PBE+D3(BJ) predicts that NbReS2Se2 (space group P-6m2, no. 187) (pressurized to 6 GPa) has a lattice constant a of 3.235 Å, a lattice constant c of 11.50 Å, a density of 7.987 g/cm³, a mean distance to the nearest neighbour of 2.467 Å and a mean distance from the Nb site to its 6 nearest neighbours of 2.548 Å.
rVV10 gives ScGaO3 (space group Cm, no. 8) a computed smallest direct gap of 2.845 eV.
GGA-PBEsol predicts that Ag2CoSn (space group Pm) (spins alternating (010) planes) has a net moment of 0.00 μB per atom.
GGA-PBE predicts that Al4PAs2Sb (space group Cm, no. 8) has a hole mass (harmonic mean over directions) of 0.247 m_e.
PET-OMat-S (machine-learned potential) predicts that HfZrN (space group Pm, no. 6) has a bulk modulus of 182 GPa.
GGA-PBEsol gives In3P2As (space group P3m1, no. 156) a shear modulus (Hill average) of 29.91 GPa, a Young's modulus (Hill average) of 77.36 GPa, an elastic constant C11 of 108.7 GPa, an elastic constant C12 of 42.61 GPa and an elastic constant C13 of 35.51 GPa.
GGA-PBEsol gives iron platinum (FePt) (space group R-3m, no. 166) (spin-polarized, FM) a lattice constant a of 2.690 Å, a lattice constant c of 12.95 Å, a density of 15.40 g/cm³ and a mean distance to the nearest neighbour of 2.659 Å. When FePt (P4/mmm) is measured, the density is 15.5 g/cm³ (equiatomic permanent-magnet alloy).
PBE0@PBE gives a 2D slab of ordered WSe1.5Te0.5 (+2.25% in-plane uniaxial strain perpendicular to the shortest lattice vector, other dimensions fixed) (remark: doubtful) an ionization potential of 5.75 eV.